Calculations on the IrRh₂Pt (110) surface [No. 123] (film thickness 3.8 Å) with PBEsol+DMFT yield a largest screened d-shell local moment in the paramagnetic phase of 0.221 Bohr magnetons, a largest instantaneous d-shell moment m_inst of 1.316 Bohr magnetons and a m*/m_band of 1.180.